DFT results

| Crystal | Space group | System | Theory | Remark | Work function [eV] |
|---|---|---|---|---|---|
| (111)-oriented AuCu3-type In3Y surface | Pm-3m | t_film = 10.5 Å | r2SCAN+rVV10 | - | 4.13 |
| (11-20)-oriented InY2 surface | P63/mmc | t_film = 8.0 Å | PBEsol | - | 3.63 |
| (001)-oriented Fe2MoB4 surface | Immm | t_film = 18.8 Å | r²SCAN | doubtful | 4.37 |
| 3R-NbS2 | - | 2D form, layer count 5 | LDA | - | 6.38 |
| (100)-oriented SnCuNi2 surface | Ama2 | t_film = 6.4 Å | PBE | - | 4.67 |
| (100)-oriented Mo3TiCN surface | Imm2 | t_film = 4.3 Å | PBE | - | 3.83 |
| (110)-oriented TaVC2 surface | P4/mmm | t_film = 4.3 Å | PBEsol | - | 3.67 |
| (11-20)-oriented ZrHfN2 surface | P-6m2 | t_film = 4.8 Å | PBEsol | - | 3.67 |